First-principles data

GGA-PBEsol predicts that Sr2SnS3 (C2/c) has a formation energy of -1.60 eV per atom. HSE06+D3(BJ) predicts that Hf5S8Se2 (C2/m) (remark: doubtful: it includes the strain energy of another functional's geometry) has a formation energy of -1.80 eV per atom. rev-vdW-DF2 gives C6Nb2Sc3Ta (C2/m) (remark: doubtful: it includes the strain energy of another functional's geometry) a formation energy of -0.79 eV per atom. r2SCAN+D4 predicts that CdO5Zn4 (I-4) has a formation energy of -1.56 eV per atom. r2SCAN+D3(BJ)-ATM predicts that B2 CaPd has a formation energy of -0.68 eV per atom. HSE06 predicts that Mg3Pd (P63/mmc) (remark: doubtful: it includes the strain energy of another functional's geometry) has a formation energy of -0.47 eV per atom. HSE06 gives Br2IIr (C2) (remark: doubtful: it includes the strain energy of another functional's geometry) a formation energy of -0.48 eV per atom. r²SCAN gives MgZnTe2 (Pm) a formation energy of -0.79 eV per atom. SevenNet-0 (machine-learned potential) gives O6TaTi2 (P-31m) a formation energy of -2.97 eV per atom. PET-OMat-S (machine-learned potential) gives Al2CoHf2Ir2Ni (P-4m2) a formation energy of -0.80 eV per atom. LDA predicts that AlFe2Si (P4/mmm) (remark: doubtful: it includes the strain energy of another functional's geometry) has a formation energy of -0.61 eV per atom. r²SCAN gives ErFe2Si2 (I4/mmm) (remark: doubtful: it includes the strain energy of another functional's geometry) a formation energy of -0.58 eV per atom. r²SCAN predicts that InPd4Sb3 (Imm2) has a formation energy of -0.48 eV per atom. LAK predicts that BrO2SrTl (P21/m) (remark: doubtful: it includes the strain energy of another functional's geometry) has a formation energy of -1.79 eV per atom. r²SCAN predicts that NbVFe2 (P4/mmm) (remark: doubtful: it includes the strain energy of another functional's geometry) has a formation energy of 0.08 eV per atom. OFR2 predicts that Ag7AuTi4 (I4mm) (remark: doubtful: it includes the strain energy of another functional's geometry) has a formation energy of -0.05 eV per atom. LDA predicts that Ba2Nb2O8Sr (R-3m) (remark: doubtful: it includes the strain energy of another functional's geometry) has a formation energy of -3.29 eV per atom. rev-vdW-DF2 predicts that YAgSSe (R-3m) (remark: doubtful: it includes the strain energy of another functional's geometry) has a formation energy of -1.32 eV per atom. r²SCAN predicts that Co2Fe7TiVW (Cm) (remark: doubtful: it includes the strain energy of another functional's geometry) has a formation energy of 0.18 eV per atom. LDA gives Cu3O2S3Sr2 (Imm2) a formation energy of -1.29 eV per atom. HSE06 gives GePdSiTi2 (Pmc21) a formation energy of -0.78 eV per atom. r²SCAN predicts that MoO8W2 (Amm2) has a formation energy of -2.18 eV per atom. r2SCAN+D3(BJ) gives O4TaW (Cm) a formation energy of -2.27 eV per atom. r²SCAN predicts that CoHfRuSc (F-43m) has a formation energy of -0.55 eV per atom. HSE06 gives N2SSeTeY4 (Cm) (remark: doubtful: it includes the strain energy of another functional's geometry) a formation energy of -2.01 eV per atom. HSE06 gives titanium digermanide (P6222) (remark: doubtful: it includes the strain energy of another functional's geometry) a formation energy of -0.42 eV per atom. SevenNet-0 (machine-learned potential) gives MoCrC2 (P63/mmc) a formation energy of 0.03 eV per atom. PET-OMat-S (machine-learned potential) gives CoFe3Mn (Cmmm) a formation energy of 0.01 eV per atom. HSE06 gives Sc3Hf3MnSe2 (P-62m) (remark: doubtful: it includes the strain energy of another functional's geometry) a formation energy of -0.51 eV per atom. vdW-DF3-opt2 predicts that Pb4SSnTe4 (Cm) (remark: doubtful: it includes the strain energy of another functional's geometry) has a formation energy of -0.42 eV per atom. MACE-MPA-0+D3(BJ) (machine-learned potential) predicts that Rb2MgFeH6 (P-3m1) has a formation energy of -0.31 eV per atom. MACE-MPA-0 (machine-learned potential) predicts that Au2HfHgLi2 (Cm) (remark: doubtful: it relaxed to a cell whose proportions differ from the given one's by over 8%) has a formation energy of -0.34 eV per atom.